Computed values

Task: estimate the HSE06@PBE result for a sheet of InGaS2 [P-3m1] (1 layer) (remark: doubtful).
Answer: electron affinity χ 4.25 eV